DFT results

| Compound | Case | Theory | Remark | Result |
|---|---|---|---|---|
| clean a-Al$_2$O$_3$ slab | Cl atom (bonded to Hf; Cl-Hf 2.35 Å) of intact adsorbed HfCl4, 0.90 nm⁻² coverage | PBEsol ΔSCF on r2SCAN+rVV10 geometries | not checked against measurements; one small patch, and a learned potential made the glass; at best metastable, as a reacted form is lower | ΔBE(Cl 2p3/2) vs. Cl bonded to Hf in HfCl$_4$(g) -2.01 eV |
| bare m-HfO$_2$(-111) surface | Cl atom (bonded to Si; Cl-Si 2.11 Å) of intact adsorbed SiCl4, 0.76 nm⁻² coverage | r2SCAN ΔSCF on r2SCAN+rVV10 geometries | not checked against measurements; at best metastable, as a reacted form is lower | ΔBE(Cl 2p3/2) vs. Cl bonded to Si in SiCl$_4$(g) -2.45 eV; ΔBE_initial(Cl 2p3/2) vs. Cl bonded to Si in SiCl$_4$(g) -1.15 eV; final-state contribution to the Cl 2p3/2 core-level shift relative to Cl bonded to Si in gas-phase SiCl$_4$ -1.30 eV |
| Si(100)-p(2×2) (clean, buckled dimers) | Cl atom (bonded to Zr; one of 2 alike) of intact adsorbed ZrCl4, 0.85 nm⁻² coverage | HSE06 ΔSCF on r2SCAN+rVV10 geometries | not checked against measurements; partly dissociated, with a bond stretched by over 18%; at best metastable, as a reacted form is lower | ΔBE(Cl 2p3/2) vs. Cl bonded to Zr in ZrCl$_4$(g) -2.93 eV |
| bare Al(111) | Cl atom (bonded to B, and to Al of the surface; one of 2 alike) of intact adsorbed BCl3, coverage 0.91 per nm² | PBEsol ΔSCF on r2SCAN+rVV10 geometries | not checked against measurements | Cl 2p3/2 binding energy plus the adsorbate-free surface's work function minus the 2p3/2 binding energy of Cl bonded to B in gaseous BCl$_3$ -3.28 eV |
| dried amorphous SiO2, with strained, exposed Si and 1.4 free OH per nm² | Cl atom (in Cl3Zr; bonded to Zr; one of 3 alike) of reacted ZrCl4 (split into Cl3Zr (on O) and Cl (on Si)), coverage 0.69 per nm² | r2SCAN ΔSCF on r2SCAN+rVV10 geometries | not checked against measurements; one small patch, and a learned potential made the glass; the surface is metastable, as it has a lower form; other products may be lower | ΔBE(Cl 2p3/2) vs. Cl bonded to Zr in ZrCl$_4$(g) -0.78 eV; ΔBE_initial(Cl 2p3/2) vs. Cl bonded to Zr in ZrCl$_4$(g) -0.22 eV; final-state contribution to the Cl 2p3/2 core-level shift relative to Cl bonded to Zr in gas-phase ZrCl$_4$ -0.56 eV |
| bare Ru(0001) | Cl atom (bonded to Mo, and to 2 Ru of the surface; one of 2 alike) of intact adsorbed MoCl5, coverage 0.99 per nm² | PBEsol ΔSCF on r2SCAN+rVV10 geometries | not checked against measurements | Cl 2p3/2 binding energy plus the adsorbate-free surface's work function minus the 2p3/2 binding energy of Cl bonded to H in gaseous HCl -3.27 eV |
| adsorbate-free Cu(111) | Cl atom (in ClMoO2; bonded to Mo) of the adsorbed product of the step MoO2Cl2 → MoO2Cl* + Cl*, 1.14 nm⁻² coverage | r2SCAN ΔSCF on r2SCAN+rVV10 geometries | not checked against measurements; the product may have lower forms | Cl 2p3/2 binding energy plus the adsorbate-free surface's work function minus the 2p3/2 binding energy of Cl bonded to Mo in gaseous MoO$_2$Cl$_2$ -3.21 eV; Cl 2p3/2 XPS shift due to initial-state effects, relative to Mo-bound Cl in MoO$_2$Cl$_2$ vapor, after adding the work function of the surface without adsorbate -0.77 eV; Cl 2p3/2 BE shift due to final-state effects, referenced to Cl bound to Mo in MoO$_2$Cl$_2$ vapor (WF of the adsorbate-free surface added to the BE) -2.44 eV |
| bare Ge(100), with buckled dimers (p(2×2)) | Cl atom (in Cl3Hf; bonded to Hf, and to Ge of the surface) of the adsorbed product of the step HfCl4 → HfCl3* + Cl*, coverage 0.78 per nm² | r2SCAN ΔSCF on r2SCAN+rVV10 geometries | not checked against measurements; the product may have lower forms | ΔBE(Cl 2p3/2) vs. Cl bonded to Hf in HfCl$_4$(g) -1.94 eV; ΔBE_initial(Cl 2p3/2) vs. Cl bonded to Hf in HfCl$_4$(g) 0.41 eV; final-state contribution to the Cl 2p3/2 core-level shift relative to Cl bonded to Hf in gas-phase HfCl$_4$ -2.35 eV |
| bare RuAl(110) | Cl atom (bonded to Ti, and to Ru of the surface; one of 4 alike) of intact adsorbed TiCl4, coverage 1.00 per nm² | PBEsol ΔSCF on r2SCAN+rVV10 geometries | not checked against measurements; partly dissociated, with a bond stretched by over 18%; at best metastable, as a reacted form is lower | Cl 2p3/2 binding energy plus the adsorbate-free surface's work function minus the 2p3/2 binding energy of Cl bonded to Ti in gaseous TiCl$_4$ -2.65 eV |
| clean GaAs(110) | Cl atom (bonded to Ga of the surface) of the adsorbed product of the step MoO2Cl2 → MoO2Cl* + Cl*, 0.74 nm⁻² coverage | r2SCAN ΔSCF on r2SCAN+rVV10 geometries | not checked against measurements; the product may have lower forms | ΔBE(Cl 2p3/2) vs. Cl bonded to Mo in MoO$_2$Cl$_2$(g) -3.60 eV; ΔBE_initial(Cl 2p3/2) vs. Cl bonded to Mo in MoO$_2$Cl$_2$(g) -1.77 eV; final-state contribution to the Cl 2p3/2 core-level shift relative to Cl bonded to Mo in gas-phase MoO$_2$Cl$_2$ -1.83 eV |
| adsorbate-free Ir(111) | Cl atom (in ClSi; bonded to Si) of reacted SiCl2 (split into ClSi (on Ir) and Cl (on Ir)), 0.98 nm⁻² coverage | PBEsol ΔSCF on r2SCAN+rVV10 geometries | not checked against measurements; other products may be lower | Cl 2p3/2 binding energy plus the adsorbate-free surface's work function minus the 2p3/2 binding energy of Cl bonded to Si in gaseous SiCl$_2$ -1.40 eV |
| bare Mo(110) | Cl atom (bonded to 3 Mo of the surface) of reacted ClF3 (split into Cl (on Mo) and 3 × F (on Mo)), coverage 0.89 per nm² | r2SCAN ΔSCF on r2SCAN+rVV10 geometries | not checked against measurements; other products may be lower | shift in Cl 2p3/2 core ionisation energy (binding energy plus adsorbate-free surface work function) relative to chlorine attached to 3 F in ClF$_3$ gas -8.76 eV; initial-state Cl 2p3/2 CLS vs Cl bonded to 3 F in ClF$_3$(g), after adding Φ of the adsorbate-free surface -4.87 eV; core-hole screening part of ΔE$_B$(Cl 2p3/2) relative to Cl coordinated by 3 F in ClF$_3$(g), with the adsorbate-free work function Φ added -3.89 eV |